Calculated properties

| Formula | System | Theory | Remark | E_rxn (non-interacting products minus non-interacting reactants) [eV] | Energy of the adsorbed products relative to the separated reactants [eV] |
|---|---|---|---|---|---|
| Si0.5Ge0.5(100)-(2×1), with one H on each dimer atom | etch step (*Ge)2(*SiH)GeH + Br(g) → (*Ge)2(*SiH)Ge• + HBr(g) (Br• taking H), 1.22 nm² cell | HSE06-D3(BJ)//r2SCAN+rVV10 with a ωB97M-V cluster correction | not checked against measurements; one random arrangement of the alloy; without the halogen atom's spin-orbit coupling | -0.69 | -0.88 |